Calculated properties

Ti3Co3GeSi2 (space group P-6), +1.2% uniaxial strain along [1-100]
functional: PBE
density of states within about 0.2 eV of the Fermi energy: 0.777 states/eV per atom